First-principles data

Within PBEsol, NaCl-type MgO with 2 Be substituted for Mg per 16 formula units ((001) epilayer at -1% biaxial strain, single SQS cell of P1 symmetry) (remark: not checked against measurements) is found to have a softest optical mode frequency at Γ (32 atoms per cell, LO-TO splitting not included) of 198 cm⁻¹ and a Gamma-point frequency of the top optical branch (32-atom cell, nonanalytic term omitted) of 831 cm⁻¹.
Within r²SCAN + Boltzmann transport, P-3m1 Pt2Al3(01-12) with 15.9 O atoms per nm², deposited at random and annealed (averaged over 2 configurations, surface cell area 151 Å²) (remark: this method missed its lab check on pure metals) is found to have a 1 − p, with p the Fuchs specularity parameter (0 for specular reflection) of 0.882, a resistivity increase due to surface scattering times film thickness, per surface, for thick films, averaged over the direction of current flow of 25.47 μΩ cm nm, a surface-scattering contribution to the resistivity–thickness product per surface, thick-film limit, current along [21̄1̄0] of 19.95 μΩ cm nm and a surface-scattering contribution to the resistivity–thickness product per surface, thick-film limit, current along [011̄1̄] of 31.01 μΩ cm nm.
An In atom (neighbours O at 2.08, 2.09, 2.15, 2.20 and 2.32 Å; nearest metal Zn at 2.99 Å; 4.6 Å from the defect) at an O vacancy (charge +1; the missing O was bonded to 2 In and 2 Zn; nearest metals In at 1.8 Å, Zn at 1.8 Å, Zn at 2.4 Å, In at 2.4 Å and Zn at 3.7 Å) in a-InGaZnO (In:Ga:Zn = 2:1:3) was studied in LAK on r²SCAN geometries (remark: a learned potential made the glass; it may ionize in a larger cell; this form is never the stable one in HSE06), where its local s spin magnetization inside the PAW sphere equals 0.005 electrons, its p-orbital spin population in the atom's PAW sphere equals 0.002 electrons and its d-projected spin population within the atomic PAW sphere equals 0.001 electrons.
the gas-phase reaction Al(dmap)(CH3)2 → Al(CH3N(CH3)CHCH(CH3)O)(CH3) + CH4 (dmap: 1-dimethylamino-2-propoxide) was studied in RPBE//PBE0-D3(BJ) (remark: not checked against measurements), where its Δ_rH(298 K) equals 117.8 kJ mol⁻¹.